First-principles data

When the reaction [C5HF6O2]* + HfCp(NMe2)3 → NMe2* + [C5HF6O2]Hf(C5H5)(NMe2)2* (HfCp(NMe2)3 = (cyclopentadienyl)tris(dimethylamido)hafnium) at a full inhibitor layer of hexafluoroacetylacetone (enol) (bound by Hhfac + OH* → C5HO2F6* + H2O; 2.5 per nm²) on amorphous HfO2 with 6.7 OH per nm² (1.19 nm² cell, gas at 10 Pa) is calculated with transition-state theory on r2SCAN+rVV10 (remark: not checked against measurements; from a constrained structure, not a true saddle; one patch of a glass that a learned potential made; the final products' energy is unknown; with estimated vibrations), the log10 of the net rate per site in s⁻¹, ignoring competing reactions (150 °C) is -46.5, the log10 of the net rate per site in s⁻¹, ignoring competing reactions (250 °C) is -39.0 and the log10 of the net rate per site in s⁻¹, ignoring competing reactions (350 °C) is -33.9.
We ran transition-state theory on ωB97M-V//r2SCAN+rVV10 on the reaction O-H* + Ru(EtCp)2 → O-Ru(EtCp)* + EtCpH (Ru(EtCp)2 = bis(ethylcyclopentadienyl)ruthenium) at a full inhibitor layer of benzotriazole (bound by benzotriazole + OH* → C6H4N3* + H2O; 2.1 per nm²), less one molecule per cell, on amorphous SiO2 film surface with an areal OH density of 4.1/nm² (1.45 nm² slab cell, gas phase at 10 Pa) (remark: not checked against measurements; one patch of a glass that a learned potential made; the product can fall back, so it assumes a further step that takes 1 s; the reference layer relaxed to a lower form; the slab has a lower form; with estimated vibrations) and found that its log10 of the net rate per site in s⁻¹, ignoring competing reactions (150 °C) is -16.6, its log10 of the net rate per site in s⁻¹, ignoring competing reactions (250 °C) is -13.2 and its log10 of the net rate per site in s⁻¹, ignoring competing reactions (350 °C) is -10.9.
We ran transition-state theory on rev-vdW-DF2//r2SCAN+rVV10 on the reaction N-H* + Hf(MeCp)2Me(OMe) → N-Hf(MeCp)2(OMe)* + CH4 (Hf(MeCp)2Me(OMe) = methoxo(methyl)bis(methylcyclopentadienyl)hafnium) at a full inhibitor layer of acetylacetone (enol) (bound by Hacac + NH2* → C5H7O2* + NH3; 3.4 per nm²) on amorphous Si3N4 with 4.3 NH2 and 4.3 NH per nm² (1.16 nm² cell, gas at 10 Pa) (remark: not checked against measurements; from a constrained structure, not a true saddle; its edge-sharing tetrahedra may be unusually reactive; one patch of a glass that a learned potential made; the final products' energy is unknown; the slab has a lower form; with estimated vibrations) and found that its log10 of the net rate per site in s⁻¹, ignoring competing reactions (150 °C) is -90.1, its log10 of the net rate per site in s⁻¹, ignoring competing reactions (250 °C) is -73.8 and its log10 of the net rate per site in s⁻¹, ignoring competing reactions (350 °C) is -62.7.
When the reaction Si(nBu)(OH)3 → C4H11O3Si* + H* (by O-H scission; Si(nBu)(OH)3 = butyltrihydroxysilane) on amorphous Al2O3 with 7.2 OH per nm² (1.11 nm² cell, gas at 10 Pa) is calculated with transition-state theory on optB88-vdW//r2SCAN+rVV10 (remark: r2SCAN+rVV10 missed its lab check on sticking probabilities; crowded by its periodic images; one patch of a glass that a learned potential made; the product can fall back, so it assumes a further step that takes 1 s; the slab has a lower form), the log10 of the net rate per site in s⁻¹, ignoring competing reactions (150 °C) is -5.1, the log10 of the net rate per site in s⁻¹, ignoring competing reactions (250 °C) is -4.0, the log10 of the net rate per site in s⁻¹, ignoring competing reactions (350 °C) is -4.0 and the log10 of the net rate per site in s⁻¹, ignoring competing reactions (450 °C) is -5.7.
When the reaction HfCl4 → HfCl3* + Cl* at a full inhibitor layer of thiophene (bound by thiophene → C4H4S*; 2.5 per nm²), less one molecule per cell, on bare Ru(0001) (1.57 nm² cell, gas at 10 Pa) is calculated with transition-state theory on optB88-vdW//r2SCAN+rVV10 (remark: not checked against measurements; an unconfirmed saddle; with estimated vibrations), the log10 of the net rate per site in s⁻¹, ignoring competing reactions (150 °C) is 4.2, the log10 of the net rate per site in s⁻¹, ignoring competing reactions (250 °C) is 4.1 and the log10 of the net rate per site in s⁻¹, ignoring competing reactions (350 °C) is 2.2.
We ran transition-state theory on rev-vdW-DF2//r2SCAN+rVV10 on the reaction AlMe2(OiPr) → AlC4H10O* + CH3* (AlMe2(OiPr) = isopropoxodimethylaluminium) at a full inhibitor layer of acetylacetone (enol) (bound by Hacac → C5H7O2* + ½ H2; 2.7 per nm²) on bare W(110) slab (1.48 nm² slab cell, gas phase at 10 Pa) (remark: not checked against measurements; from a constrained structure, not a true saddle; the product can fall back, so it assumes a further step that takes 1 s; with estimated vibrations) and found that its log10 of the net rate per site in s⁻¹, ignoring competing reactions (150 °C) is -19.8, its log10 of the net rate per site in s⁻¹, ignoring competing reactions (250 °C) is -16.7 and its log10 of the net rate per site in s⁻¹, ignoring competing reactions (350 °C) is -16.0.